Calculated properties

Task: estimate the r2SCAN result for AlOs<sub>2</sub>Sc<sub>3</sub> in P4/mmm.
Answer: theoretical band gap with SOC 0.00 eV

Task: estimate the r2SCAN result for YHf3Fe8 in R3m.
Answer: theoretical band gap with SOC 0.00 eV

Q: What does r2SCAN give for PtIrMo in Imm2?
A: The theoretical band gap with SOC is 0.00 eV.

Task: estimate the r2SCAN result for Pt<sub>7</sub>Rh<sub>5</sub> in P-1.
Answer: theoretical band gap with SOC 0.00 eV

Q: What does r2SCAN give for Zr<sub>3</sub>HfC<sub>2</sub> in P-3m1?
A: The theoretical band gap with SOC is 0.00 eV.

Q: What does r2SCAN give for Pd<sub>3</sub>PuK<sub>2</sub>H<sub>12</sub> in R-3m?
A: The theoretical band gap with SOC is 0.00 eV.

Task: estimate the HSE06 result for BiIn<sub>4</sub>Te<sub>2</sub> in I4<sub>1</sub>/amd.
Answer: theoretical band gap with SOC 0.00 eV

Q: What does r2SCAN give for PdNiTe<sub>3</sub> in Pm?
A: The theoretical band gap with SOC is 0.00 eV.

Q: What does r2SCAN give for Pt9Sn2Bi in P4/mmm?
A: The theoretical band gap with SOC is 0.00 eV.

Task: estimate the r2SCAN result for Al<sub>12</sub>Ir<sub>6</sub>Ba in R-3m.
Answer: theoretical band gap with SOC 0.00 eV

Q: What does r2SCAN give for Ca2Ag2Sn in P4/mbm?
A: The theoretical band gap with SOC is 0.00 eV.

Q: What does r2SCAN give for AuPt<sub>2</sub>Mg<sub>6</sub> in Immm?
A: The theoretical band gap with SOC is 0.00 eV.

Q: What does r2SCAN give for Au<sub>2</sub>MoTi<sub>2</sub> in Cmmm?
A: The theoretical band gap with SOC is 0.00 eV.

Q: What does HSE06 give for AlAuSe<sub>2</sub> in P2<sub>1</sub>/m?
A: The theoretical band gap with SOC is 0.00 eV.

Q: What does r2SCAN+rVV10 give for La4BiSb2Te in P2/m?
A: The theoretical band gap with SOC is 0.00 eV.

Task: estimate the r2SCAN result for SnLaGe in Cmcm.
Answer: theoretical band gap with SOC 0.00 eV